Computed values

Crystal & Symmetry & Case & Functional & Remark & Result \\
\hline
C$_5$Ca$_2$Ta$_4$ & P$\bar{3}$m1, No. 164 & He$_{i}$ defect & r²SCAN & in a cell of 33 atoms & E$_{bind}$ (single He interstitial) -1.26 eV; lattice volume expansion due to a single helium interstitial 5.9 Å³ \\
Lu2Sc4WN8 & P-4m2 & interstitial He & r²SCAN & - & E$_{bind}$ (single He interstitial) -1.40 eV; lattice volume expansion due to a single helium interstitial 4.7 Å³; ΔM$_{tot}$ of the cell on adding one He atom 0.00 Bohr magnetons \\
H-phase AlCTi$_2$ & - & He$_{i}$ defect & r²SCAN & - & E$_{bind}$ (single He interstitial) -2.66 eV; lattice volume expansion due to a single helium interstitial 6.0 Å³; ΔM$_{tot}$ of the cell on adding one He atom 0.00 Bohr magnetons \\
2H-CuO$_2$Y & - & He$_{i}$ defect & r²SCAN & in a cell of 24 atoms & E$_{bind}$ (single He interstitial) -0.78 eV; lattice volume expansion due to a single helium interstitial 1.4 Å³ \\
C$_6$Ga$_2$Zr$_9$ & C2/m, No. 12 & He$_{i}$ defect & r²SCAN & - & E$_{bind}$ (single He interstitial) -1.09 eV; lattice volume expansion due to a single helium interstitial 5.7 Å³; ΔM$_{tot}$ of the cell on adding one He atom 0.00 Bohr magnetons \\
Al4CON2 & I-42m & interstitial He & r²SCAN & - & E$_{bind}$ (single He interstitial) -2.36 eV; lattice volume expansion due to a single helium interstitial 3.8 Å³; ΔM$_{tot}$ of the cell on adding one He atom 0.00 Bohr magnetons \\
anatase-type zirconium oxide & I4$_1$/amd, No. 141 & He$_{i}$ defect & r²SCAN & in a cell of 12 atoms & E$_{bind}$ (single He interstitial) -0.76 eV; lattice volume expansion due to a single helium interstitial 1.3 Å³ \\
Mn5Si3-type Zr5Si3 & P63/mcm & interstitial He & r²SCAN & - & E$_{bind}$ (single He interstitial) -2.05 eV; lattice volume expansion due to a single helium interstitial 4.8 Å³; ΔM$_{tot}$ of the cell on adding one He atom 0.00 Bohr magnetons \\